Simulation summary

[r2SCAN+rVV10] 4H-SiC(000-1), with one H on each top C atom, after adsorbing 8.1 H per nm², reaction 1/2 H2(g) → H(surface), 0.98 nm² cell (remark: this method missed its lab check on metals; a rebuilt layer, which a real surface needn't reach; on the hexagonally stacked one of this polytype's two terraces): mean ΔE_rxn from zero up to this coverage = 0.13 eV, average reaction energy from 6.1 per nm² to this coverage = 0.30 eV
[HSE06] V_O–F complex near the interface of Al2O3 with As-terminated GaAs(001), 1.8 Å into the amorphous Al2O3 from interface 1, the upper (001) face of GaAs terminated in arsenic, against Al2O3 (remark: one site in one model; its depth differs with its charge): net spin magnetic moment in charge state -1 = 0.00 μ_B, closest-neighbor bond length of the F atom, to Al, charge state -1 = 1.887 Å, IAO charge of the F atom, charge state -1 = -0.50 e
[LDA] P21/c monoclinic phase of Hf0.25Zr0.75O2 with Al dopants at 6.25% of cation sites and charge-neutralizing O vacancies at 1.56% of sites, no applied stress, one SQS realization with cell contents Zr23Hf7Al2O63: one third of the trace of the static dielectric tensor at fixed strain = 18.5, lowest principal static dielectric constant at constant strain = 15.5, middle principal static relative permittivity at fixed strain = 19.1, largest principal static dielectric constant at fixed strain = 20.9
[PBEsol on HSE06 geometries] bilayer of a-Al2O3 on top of a-InGaZnO4, O vacancy with added S (charge +2; 5.6 Å into the amorphous Al2O3 from the interface; nearest its centre are S at 0.0 Å, O at 1.6 Å and Al at 2.3 Å) in a stack (remark: atoms' shifts narrowly missed their lab check; one small model of the interface; includes a wider rearrangement of the stack): defect-induced O 1s BE shift in the initial-state approximation (one atom, 1.6 Å from the defect center) = 2.39 eV, defect-induced Al 2p BE shift in the initial-state approximation (one atom, 2.3 Å from the defect center) = 0.91 eV, defect-induced Al 2p BE shift in the initial-state approximation (one atom, 2.5 Å from the defect center) = 0.41 eV, defect-induced O 1s BE shift in the initial-state approximation (one atom, 2.7 Å from the defect center) = 1.05 eV, defect-induced Al 2p BE shift in the initial-state approximation (one atom, 3.0 Å from the defect center) = 0.57 eV, defect-induced O 1s BE shift in the initial-state approximation (one atom, 3.0 Å from the defect center) = 0.43 eV
[HSE06] silicon, Sb–Bi defect pair (Sb_Si–Bi_Si), total magnetic moment 0 μB for q = +2 and 1 μB for q = +1 (remark: the pair isn't bound at some charges; from an extrapolated curve; such barriers missed their lab check, and real ones can be far lower): classical hole-capture energy barrier from the crossing of the configuration-coordinate curves, initial charge +1 = 1.45 eV
[r2SCAN+rVV10] polar orthorhombic (Pca21) ZrO2 with Ga on 6.25% of the cation sites and compensating vacancies on 1.56% of the O sites, clamped to the polar phase's (001) plane at +1% biaxial strain, in its own lowest orientation, one quasi-random Zr30Ga2O63 cell (remark: not checked against measurements): shortest cell edge in the pseudocubic setting = 5.026 Å, intermediate pseudocubic lattice parameter = 5.101 Å, max(apc, bpc, cpc) = 5.314 Å
[rev-vdW-DF2//r2SCAN+rVV10] Ru(0001), with a quarter layer of O in hcp hollows (2×2), reaction InMe3 → InMe2* + Me* (dissociative adsorption), 1.01 nm² cell (remark: r2SCAN+rVV10 missed its lab check on barriers; a barrierless path may exist; a higher saddle may lie on the way; the saddle covers only a later part of the step; the saddle covers only part of the step; the saddle may be that of another motion): Ea,rev = 0.22 eV
[r2SCAN with semicore states] amorphous In-Ga-Zn oxide (In:Ga:Zn = 1:1:2), O atom (bonded to 1 In and 2 Zn at 1.94 to 2.09 Å), defect-free, quenched sample 7 (remark: such values missed their lab check; a learned potential made the glass; the sign means little, as η is near 1): electric quadrupole coupling constant C_Q of the O-17 nucleus = 4.33 MHz
[LAK on r2SCAN geometries] non-crystalline In-Zn oxide of metal composition In:Zn = 1:5, Zn atom (neighbours O at 1.81, 1.90 and 1.94 Å; nearest metal Zn at 2.70 Å; 2.26 Å from the defect) at interstitial H (charge +1; as a hydroxyl; nearest metals Zn at 2.3 Å, Zn at 2.4 Å, Zn at 2.6 Å, Zn at 2.7 Å and Zn at 2.8 Å) (remark: such values missed their lab check; a learned potential made the glass; includes a lasting rearrangement of the glass): electric quadrupole interaction constant C_Q(⁶⁷Zn) = 57.0 MHz, asymmetry parameter of the nuclear quadrupole interaction = 0.52
[HSE06] aluminum nitride, Ge–Be defect pair (Ge_Al–Be_Al), charge -1, spin 1/2, about Cs symmetry, nucleus: Al with 4 N at 1.89 to 1.91 Å, 2.94 Å from the atom with the most spin, mean of 2 alike, the lower in isotropic coupling's size of 2 such (remark: this charge is never the stable one; the isotropic part lacks core polarization): isotropic ²⁷Al HFCC = -8.32 MHz, axial part b of the aluminum-27 hyperfine interaction (A∥ = A_iso + 2b) = 0.32 MHz
[PBEsol] α-cristobalite SiO2(101) with 4.9 single silanols per nm², band of the O-H stretch of weakly hydrogen-bonded OH bonded to Si (the 3rd highest in wavenumber of 3 such; one mode per cell) at the reacting site after the step Zr-O-H* + HfCl4 → Zr-O-HfCl3* + HCl (earlier: ZrCl4 binds at O-H and loses Cl as HCl, then H2O replaces the grafted group's Cl with OH, releasing HCl (three times)), 1.6 nm² cell (remark: not checked against measurements; the product may have lower forms): infrared band strength per cell for out-of-plane polarisation = 340 km/mol
[LAK ΔSCF on r2SCAN geometries] Ti3AlC(001)/monoclinic HfO2(001)/Ti3AlC(001), Ti atom (bonded to 2 C at 2.12 to 2.17 Å, 1 O at 2.13 Å and 2 Al at 2.78 to 2.92 Å; bonded to the added C; in the electrode's outer plane) at interstitial C (0.5 Å outside the electrode's outer plane) in a stack (remark: atoms' shifts narrowly missed their lab check; one small model of the interface; the stack's own moments are left out): Ti 2p3/2 core-electron binding energy (CEBE) from the Fermi level, with one-line calibration to experiment = 454.36 eV, shift in the titanium 2p binding energy from its average in the interior of the electrode in the structure without the defect = 0.24 eV
[LAK on r2SCAN geometries] non-crystalline Ga-Zn oxide of metal composition Ga:Zn = 2:1, O atom (bonded to 2 Ga and 1 Zn at 1.83 to 2.00 Å), quenched, defect-free, sample ID 5 (remark: such values missed their lab check; a learned potential made the glass): electric quadrupole coupling constant C_Q of the O-17 nucleus = 4.84 MHz
[r2SCAN+rVV10] monoclinic (P21/c) ZrO2 with Mg on 3.12% of the cation sites, compensating vacancies on 1.56% of the O sites and uncompensated vacancies on 3.12% of the O sites, stress-free, one quasi-random Zr31MgO61 cell (remark: not checked against measurements): one third of the trace of the static dielectric tensor at fixed strain = 19.6, average ion-clamped dielectric constant ε∞ = 5.40, lowest principal static dielectric constant at constant strain = 16.5, middle principal static relative permittivity at fixed strain = 20.5, largest principal static dielectric constant at fixed strain = 21.7
[PBEsol on HSE06 geometries] zinc-blende GaAs (F-43m), Au on Ga's site, charge 0, spin 1, about C3v symmetry, nucleus: As with 3 Ga at 2.42 to 2.43 Å and 1 Au at 2.47 Å, 2.47 Å from the atom with the most spin (remark: the ground state is unsure; sensitive to the k-mesh): ∫(ρ↑ − ρ↓) dV over the atom's Voronoi cell = 0.037 electrons
[rev-vdW-DF2] Al(CH3)2F* dissociation into Al(CH3)F* and CH3* on Rh(211) (remark: this method puts whole depositions too far uphill): ΔE_rxn (species adsorbed separately) = -0.31 eV
[binary-encounter-Bethe (BEB) theory on G0W0 levels//ωB97X-D3(BJ)] gaseous GeCl2(OEt), name: dichloro(ethoxo)germanium (remark: not checked against measurements): total EI cross section (70 eV) = 17.4 Å², total EI cross section (100 eV) = 16.8 Å², total EI cross section (200 eV) = 13.2 Å², total EI cross section (500 eV) = 7.63 Å², total EI cross section (1000 eV) = 4.60 Å²
[DD-r2SCAN] zinc-blende InP (F-43m), P on In's site next to Sn on In's site, in its lowest form at each charge: minimum eigenvalue of the elastic dipole tensor P(q = +1), electron chemical potential at the VBM (positive for a defect that expands the host) = -7.7 eV, intermediate principal double-force moment of the defect (elastic dipole, positive = expansive), charge +1, Fermi level at the top of the valence band = -7.5 eV, largest elastic dipole eigenvalue at charge +1, Fermi energy at the valence-band maximum (positive if the lattice expands) = 2.4 eV
[HSE06] bilayer of a-HfO2 on top of a-In3GaZn2O8, O atom (bonded to 1 H at 0.99 Å, 1 Zn at 2.17 Å, 1 In at 2.18 Å and 1 Hf at 2.28 Å; bonded to the added H; 0.5 Å into the amorphous In3GaZn2O8 from the interface) at an O vacancy with added 2 H (charge +2; 0.4 Å into the amorphous In3GaZn2O8 from the interface) in a stack (remark: one small model of the interface): ground-state IAO charge of O = -0.86 e
[HSE06 on r2SCAN geometries] amorphous In-Ga oxide (In:Ga = 1:5), Ga atom (bonded to 4 O; to 5 O without the defect; 3.56 Å from the defect) at an O vacancy (charge 0; the missing O was bonded to 1 In and 2 Ga; nearest metals In at 1.4 Å, Ga at 1.5 Å, Ga at 2.5 Å, In at 3.4 Å and Ga at 3.6 Å) (remark: such values missed their lab check; a learned potential made the glass; the sign means little, as η is near 1): nuclear quadrupole coupling constant C_Q of ⁷¹Ga = 12.1 MHz
[HISS + transition-state theory with a kT/h prefactor] silicon dangling bond with two Si neighbors and one O neighbor, near the interface between Si(001) and HfO2, 0.4 Å into the Si from interface 1, the upper (001) face of Si against HfO2, total charge 0, reaction: Si-H + H′2 → Si-H′ + HH′ (remark: one path at one site in one model; the same calculation in HSE06 missed its lab check): common logarithm of the forward rate coefficient in s⁻¹, with zero-point correction, at 125 °C = -15.0, common logarithm of the forward rate coefficient in s⁻¹, with zero-point correction, at 400 °C = -3.4
[TASK on r2SCAN geometries] Si3Ge (P-4m2) with Zn on 2.08% of the Si sites (7.5×10²⁰ cm⁻³), ordered alloy, periodic array of neutral dopants, site beside 2 Si and 2 Ge, at the undoped r2SCAN lattice, site symmetry mm2, no spin-orbit coupling (remark: the same calculation in HSE06 missed its lab check; another form is close in energy, and other methods may prefer it): optical effective mass of the undoped host at the same hole concentration in the rigid-band approximation = 0.344 m_e, rigid-band unscreened plasma energy of the pristine host at equal hole density = 2.46 eV
[HSE06] oxygen interstitial near the interface between orthorhombic Hf0.5Zr0.5O2(100) and amorphous Al2O3, 0.6 Å into the orthorhombic Hf0.5Zr0.5O2 from interface 1, bonded to 1 Al + 1 Hf + 1 O + 1 Zr at charge +2, bonded to 1 Al + 1 Hf + 1 Zr at charge -2 (remark: one site in one model; the defect moves or rebonds away from this site): net spin magnetic moment in charge state -2 = 0.00 μ_B, closest-neighbor bond length of the O atom, to Al, charge state -2 = 1.817 Å, IAO charge of the O atom, charge state -2 = -0.79 e
[r2SCAN+rVV10] OH/H-terminated Ge(100)-(2×1) (one of each per dimer, all OH on one side of the row), etch step (*Ge)2(*GeH)Ge(OH) + HCl(g) → (*Ge)(*GeH)GeCl(OH) + *GeH (HCl breaking the Ge-Ge back bond), at the Ge (initially O 1.80 Å, Ge 2.44/2.45/2.52 Å) where the 2.45 Å bond breaks, 1.28 nm² cell area (remark: the saddle covers only a later part of the step): Ge-Cl distance at the transition state (a bond that the reaction forms) = 2.20 Å, Ge-H distance at the transition state (a bond that the reaction forms) = 1.77 Å, scissile Cl–H bond length in the transition structure = 2.58 Å, scissile Ge–Ge bond length in the transition-state geometry = 3.39 Å, lower bound on the imaginary frequency of the transition state = 1259 cm^-1
[harmonic transition-state theory on rev-vdW-DF2] reaction Al(N(CH3)2)2(EtCp)* → Al(N(CH3)2)2* + (EtCp)* on Al-terminated RuAl(100) (remark: this method missed its lab check on barriers; an adsorbate's ring lies on the surface, and has nearly left its metal): log10 k_fwd (s⁻¹) at 200 °C = 8.4, log10 k_fwd (s⁻¹) at 300 °C = 9.4, log10 k_fwd (s⁻¹) at 400 °C = 10.1
[LAK on r2SCAN geometries] amorphous In2O3, O atom (bonded to 3 In; 3.14 Å from the defect) at an O vacancy holding one H (charge +1; as H on metal; the missing O was bonded to 4 In; nearest metals In at 2.0 Å, In at 2.3 Å, In at 2.4 Å, In at 2.8 Å and In at 4.0 Å) (remark: such values missed their lab check; a learned potential made the glass): electric quadrupole coupling constant C_Q of the O-17 nucleus = 5.11 MHz
[ωB97X-D3(BJ)] the gas-phase protolysis RuCl3F + HF → RuCl2F2 + HCl: newly formed Ru–F bond distance in product 1 = 1.84 Å, Mayer bond order of the new Ru-F bond in the first product = 0.85, partial atomic charge (Hirshfeld) on Ru in product 1 = 0.78 e, new H–Cl bond length in the second product = 1.28 Å, Mayer bond order of the new H-Cl bond in the second product = 0.99
[r2SCAN+rVV10] a free-standing (001) film of 10 cation layers cut from rutile (P42/mnm) GeO2, 2×2 cell, with 8 H2O taken up on each face per 78 Å² cell (remark: not checked against measurements): average bond length in cation layer 1 from the surface (averaged over both surfaces) = 1.883 Å, average bond length in cation layer 2 from the surface (averaged over both surfaces) = 1.888 Å, average bond length in cation layer 3 from the surface (averaged over both surfaces) = 1.889 Å, average bond length in cation layer 4 from the surface (averaged over both surfaces) = 1.887 Å, average bond length in cation layer 5 from the surface (averaged over both surfaces) = 1.887 Å
[r2SCAN-D4/SMD//B3LYP-D4] Ge–Si bond cleavage in GeH2(OH)-SiH3 (a cluster model of SiGe) by HF together with H3O⁺ in aqueous solution, with 3 extra waters treated explicitly, 1 mol L⁻¹ preassembled etchant, direct pathway involving no adduct (remark: this method missed its lab check): Gibbs free energy of the transition state (Ge–F formation, Ge–Si cleavage, 3 H transfers) relative to the separated reactants at 25 °C = 159.8 kJ mol⁻¹, Gibbs free energy change from the separated reactants to the product complex at 25 °C = -13.5 kJ mol⁻¹
[DD-r2SCAN + one-dimensional multiphonon theory with HSE06 coupling] InGaZnO4 (P2/m), Mg on Zn's site next to a vacancy of In, with its cations ordered, on the In site with 6 O neighbours at a mean 2.19 Å, net spin 1 μB at charge 0 and 2 μB at charge -1, in a metastable form at charge 0 (remark: the same atoms are lower as another defect; may be a broken-symmetry spin state; the pair isn't bound at some charges; from an extrapolated curve; near or past the s-wave limit, so it only shows fast capture; such values missed their lab check badly, and real capture can be far faster): hole capture cross section by direct multiphonon emission at 300 K for the defect in charge state -1 = 7.1e-13 cm²
[RPBE] CoFe (Pm-3m), in shear on (110) along [001], other stresses relaxed (remark: the same calculation in PBEsol missed its lab check; in PBEsol an instability sets in before the peak): ideal shear strength (ISS) taken as the first peak in true stress = 17.5 GPa
[r2SCAN] amorphous In-Zn oxide (In:Zn = 5:1), O atom (bonded to 3 In; 3.50 Å from the defect) at an O vacancy holding one H (charge +1; as H on metal; the missing O was bonded to 3 In; nearest metals In at 2.1 Å, In at 2.3 Å, In at 2.4 Å, Zn at 3.1 Å and In at 3.8 Å) (remark: such values missed their lab check; a learned potential made the glass): electric quadrupole coupling constant C_Q of the O-17 nucleus = 2.99 MHz, asymmetry parameter of the nuclear quadrupole interaction = 0.83